DFT results

crystal  symmetry  system  theory  remark  result
In3GaSe2S2  R3m  -  PBE+D3(BJ)  -  lattice constant a 3.881 Å; lattice constant c 48.55 Å; density 5.005 g/cm³; mean distance to the nearest neighbour 2.556 Å; shortest distance from Ga to its first shell of neighbours 2.438 Å; longest distance from Ga to its first shell of neighbours 2.626 Å
GeSiO4  P2/m  -  revTPSS  doubtful: it includes the strain energy of another functional's geometry  energy relative to the Pmn21 order -2.709 meV/atom
MgCd4S5  I-4  -  PBEsol  -  hole mass (harmonic mean over directions) 0.368 m_e
Bi2Sb2S3Te3  R3m  +1% (001) biaxial strain  PBE+D3(BJ)  -  energy relative to the unstrained cell 1.461 meV/atom; mean in-plane stress, positive in tension 0.829 GPa; hole mass (harmonic mean over directions) 0.277 m_e
Mn2PdZn  P4/mmm  +1% biaxial strain in the (001) plane  vdW-DF-C09  -  magnetic moment 0.00 μB per atom
BaAl2TiO6  P4/mmm  -  MACE-MPA-0 (machine-learned potential)  -  bulk modulus 171 GPa
Ti2SiGe  P2/m  (001) in-plane biaxial strain of +3%, no out-of-plane cell relaxation  PET-OMAD-S (machine-learned potential)  -  lowest optical phonon at the zone centre (negative if imaginary) 108.1 cm⁻¹
Sn3As4  Fd-3m  -  PBE+D3(BJ)  doubtful: it includes the strain energy of another functional's geometry  formation energy 0.14 eV per atom